Simulation summary

compound, case, method, remark, "In 1s binding energy shift without final-state effects, relative to the In average in the defect-free film [eV]", initial-state chemical shift of the In 1s XPS binding energy from the same atom's defect-free value [eV]
"amorphous multicomponent oxide with In, Ga and Zn cations in a mole ratio of 3:1:1", "In atom (neighbours O at 2.10, 2.19, 2.21 and 2.24 Å; H at 1.74 Å; nearest metal In at 3.33 Å; 1.74 Å from the defect) at an O vacancy holding two H (charge 0; as two H on metals; the missing O was bonded to 1 In and 2 Ga; nearest metals Ga at 2.0 Å, Ga at 2.2 Å, In at 2.7 Å, In at 3.4 Å and In at 3.6 Å)", r²SCAN, not checked against measurements; a learned potential made the glass; with the core hole its sign may differ, -0.36, -0.10
amorphous In-Ga-Zn oxide (In:Ga:Zn = 2:1:2), "In atom (bonded to 5 O; 3.75 Å from the defect) at an O vacancy with one H 2.3 Å away (charge -1; as H on metal; the missing O was bonded to 2 In and 1 Zn; the metals nearest to the vacant site are In at 1.6 Å, In at 1.8 Å, Zn at 2.3 Å, Zn at 2.8 Å and Zn at 3.3 Å)", r²SCAN, "not checked against measurements; a learned potential made the glass; metals trap two of the electrons, and in HSE06 such forms are almost never as stable as charge +1; without the cell's charged background, about 0.2 eV higher per unit of positive charge; with the core hole its sign may differ", 0.10, -0.05
"amorphous multicomponent oxide with In, Ga and Zn cations in a mole ratio of 1:4:1", "In atom (bonded to 6 O; 3.57 Å from the defect) at an O vacancy holding one H (charge -1; as H on metal; the missing O was bonded to 2 Ga; nearest metals Ga at 1.9 Å, Ga at 2.3 Å, Zn at 2.6 Å, Ga at 2.9 Å and Zn at 3.0 Å)", r²SCAN, "not checked against measurements; a learned potential made the glass; metals trap two of the electrons, and in HSE06 such forms are almost never as stable as charge +1; without the cell's charged background, about 0.2 eV higher per unit of positive charge; with the core hole its sign may differ", -0.01, -0.31
amorphous In-Ga oxide (In:Ga = 1:2), "In atom (bonded to 5 O; to 6 O without the defect; 2.49 Å from the defect) at an O vacancy (charge +2; the missing O was bonded to 2 In and 1 Ga; nearest metals In at 2.1 Å, Ga at 2.2 Å, In at 2.5 Å, In at 2.9 Å and In at 3.1 Å)", r²SCAN, "not checked against measurements; a learned potential made the glass; includes a lasting rearrangement of the glass; without the cell's charged background, about 0.2 eV higher per unit of positive charge; with the core hole its sign may differ", 0.10, 0.27
In₂O₃ in the amorphous phase, "In atom (bonded to 5 O; to 4 O without the defect; 3.25 Å from the defect) at an O vacancy holding one H (charge -1; as H on metal; the missing O was bonded to 3 In; nearest metals In at 1.7 Å, In at 1.9 Å, In at 2.2 Å, In at 3.3 Å and In at 3.7 Å)", r²SCAN, "not checked against measurements; a learned potential made the glass; the structure isn't a minimum in HSE06; it may ionize in a larger cell; metals trap two of the electrons, and in HSE06 such forms are almost never as stable as charge +1; without the cell's charged background, about 0.2 eV higher per unit of positive charge; with the core hole its sign may differ", 0.19, -0.01
amorphous indium-gallium oxide (2:1 In:Ga), "In atom (bonded to 5 O and 1 H; to 6 O without the defect; 2.28 Å from the defect) at an O vacancy holding one H (charge -1; as H on metal; the missing O was bonded to 2 In and 2 Ga; nearest metals In at 1.9 Å, Ga at 1.9 Å, Ga at 2.1 Å, In at 2.6 Å and Ga at 3.5 Å)", r²SCAN, "not checked against measurements; a learned potential made the glass; metals trap two of the electrons, and in HSE06 such forms are almost never as stable as charge +1; without the cell's charged background, about 0.2 eV higher per unit of positive charge; with the core hole its sign may differ", 0.19, -0.07
amorphous indium-zinc oxide (2:1 In:Zn), "In atom (bonded to 5 O; 3.96 Å from the defect) at interstitial H (charge -1; as H on metal; nearest metals Zn at 1.6 Å, Zn at 2.4 Å, In at 2.7 Å, In at 3.3 Å and In at 3.4 Å)", r²SCAN, "not checked against measurements; a learned potential made the glass; usually not the lowest form at this charge; without the cell's charged background, about 0.2 eV higher per unit of positive charge; with the core hole its sign may differ", 0.01, -0.10
amorphous In-Ga oxide (In:Ga = 3:1), "In atom (bonded to 5 O; 3.56 Å from the defect) at an O vacancy holding one H (charge +1; as H on metal; the missing O was bonded to 4 In; nearest metals In at 2.2 Å, In at 2.3 Å, In at 2.3 Å, In at 2.4 Å and In at 3.6 Å)", r²SCAN, "not checked against measurements; a learned potential made the glass; without the cell's charged background, about 0.2 eV higher per unit of positive charge; with the core hole its sign may differ", 0.46, 0.23
"amorphous multicomponent oxide with In, Ga and Zn cations in a mole ratio of 4:1:1", "In atom (bonded to 6 O; 2.68 Å from the defect) at interstitial H (charge -1; as a hydroxyl; nearest metals Ga at 2.5 Å, Ga at 2.5 Å, In at 2.6 Å, In at 2.7 Å and In at 2.8 Å)", r²SCAN, "not checked against measurements; a learned potential made the glass; the structure isn't a minimum in HSE06; metals trap two of the electrons, and in HSE06 such forms are almost never as stable as charge +1; without the cell's charged background, about 0.2 eV higher per unit of positive charge; with the core hole its sign may differ", 0.36, 0.37
amorphous indium-zinc oxide (5:1 In:Zn), "In atom (bonded to 6 O; 2.96 Å from the defect) at an O vacancy holding two H (charge +2; as one H on metal and a hydroxyl; the missing O was bonded to 3 In; nearest metals In at 1.9 Å, In at 2.2 Å, In at 2.7 Å, In at 3.1 Å and In at 3.3 Å)", r²SCAN, "not checked against measurements; a learned potential made the glass; without the cell's charged background, about 0.2 eV higher per unit of positive charge; with the core hole its sign may differ", -0.16, 0.42
"amorphous multicomponent oxide with In, Ga and Zn cations in a mole ratio of 2:1:3", "In atom (neighbours O at 2.03, 2.05, 2.11 and 2.12 Å; nearest metal Zn at 3.15 Å; 2.53 Å from the defect) at interstitial H (charge +1; as a hydroxyl; nearest metals In at 2.5 Å, In at 2.7 Å, In at 2.8 Å, Zn at 2.9 Å and Zn at 3.1 Å)", r²SCAN, "not checked against measurements; a learned potential made the glass; without the cell's charged background, about 0.2 eV higher per unit of positive charge; with the core hole its sign may differ", 0.59, 0.32
amorphous indium-zinc oxide (1:5 In:Zn), "In atom (bonded to 5 O; 2.50 Å from the defect) at interstitial H (charge +1; as a hydroxyl; nearest metals In at 2.5 Å, Zn at 2.5 Å, Zn at 2.6 Å, Zn at 2.8 Å and Zn at 2.8 Å)", r²SCAN, "not checked against measurements; a learned potential made the glass; includes a lasting rearrangement of the glass; without the cell's charged background, about 0.2 eV higher per unit of positive charge; with the core hole its sign may differ", 0.35, 0.32
"amorphous multicomponent oxide with In, Ga and Zn cations in a mole ratio of 10:1:1", "In atom (bonded to 5 O; to 6 O without the defect; 2.28 Å from the defect) at an O vacancy (charge +2; the missing O was bonded to 2 In and 1 Zn; nearest metals Zn at 2.2 Å, In at 2.3 Å, In at 2.9 Å, Ga at 3.0 Å and In at 3.6 Å)", r²SCAN, "not checked against measurements; a learned potential made the glass; without the cell's charged background, about 0.2 eV higher per unit of positive charge; with the core hole its sign may differ", 0.12, 0.13
amorphous In-Zn oxide (In:Zn = 1:1), "In atom (bonded to 6 O; 3.89 Å from the defect) at interstitial H (charge +1; as a hydroxyl; nearest metals Zn at 2.5 Å, Zn at 2.5 Å, Zn at 2.5 Å, In at 2.7 Å and In at 2.8 Å)", r²SCAN, "not checked against measurements; a learned potential made the glass; includes a lasting rearrangement of the glass; without the cell's charged background, about 0.2 eV higher per unit of positive charge; with the core hole its sign may differ", -0.29, -0.05
"amorphous multicomponent oxide with In, Ga and Zn cations in a mole ratio of 1:3:6", "In atom (bonded to 6 O; to 5 O without the defect; 3.30 Å from the defect) at an O vacancy holding one H (charge -1; as H on metal; the missing O was bonded to 1 Ga and 3 Zn; nearest metals Ga at 1.8 Å, Zn at 2.0 Å, Zn at 2.0 Å, Zn at 2.6 Å and In at 3.3 Å)", r²SCAN, "not checked against measurements; a learned potential made the glass; it may ionize in a larger cell; metals trap two of the electrons, and in HSE06 such forms are almost never as stable as charge +1; without the cell's charged background, about 0.2 eV higher per unit of positive charge; with the core hole its sign may differ", -0.67, -0.63
amorphous indium-zinc oxide (1:2 In:Zn), "In atom (bonded to 6 O; 3.44 Å from the defect) at two interstitial H from a split H2 (charge 0; as one H on metal and a hydroxyl; the metals nearest to either H are Zn at 1.6 Å, Zn at 2.4 Å, Zn at 2.4 Å, Zn at 2.5 Å and In at 2.6 Å)", r²SCAN, not checked against measurements; a learned potential made the glass; with the core hole its sign may differ, 0.33, 0.07